{"formula": "Ni2GeSi", "sg": "No. 11", "case": "(100) plane strained biaxially by +0.8%", "xc": "RPBE", "remark": "doubtful", "energy relative to the unstrained cell [meV/atom]": 0.770}
{"formula": "W3Mo2", "sg": "No. 12", "case": "(010) plane strained biaxially by +2%", "xc": "EAM (force field)", "energy relative to the unstrained cell [meV/atom]": 18.96, "mean in-plane stress, positive in tension [GPa]": 9.240}
{"formula": "HfZr2Cr", "sg": "No. 47", "case": "(010) plane strained biaxially by -1%", "xc": "MACE-MPA-0 (machine-learned potential)", "energy relative to the unstrained cell [meV/atom]": 1.678, "mean in-plane stress, positive in tension [GPa]": -1.299}
{"formula": "fcc Ti", "case": "(110) plane strained biaxially by +1.5%", "xc": "PET-OMat-S (machine-learned potential)", "energy relative to the unstrained cell [meV/atom]": 2.952, "mean in-plane stress, positive in tension [GPa]": 1.686}